According to r2SCAN+rVV10, the reaction O-Co(C5H5)* + H2S → O-Co(SH)* + CpH (co-reactant's ligand exchange; following O-H* + CoCp2 → O-Co(C5H5)* + CpH; the grafted Co is bonded to one O and one OH of the surface) on α-cristobalite SiO₂(101) surface with a single-silanol density of 4.9 nm⁻² (1.63 nm² cell) (remark: the reference surface isn't in its lowest form) has a zero-point correction to the activation barrier (from the adsorbed state) of -0.05 eV.